Simulation summary

LDA predicts that LaAlTaNbO8 (space group P2) (remark: doubtful) has a me* of 4.69 m₀.
r²SCAN gives Cu2HgSnSeTe3 (space group No. 8) a volume per atom of 28.8 Å³ per atom.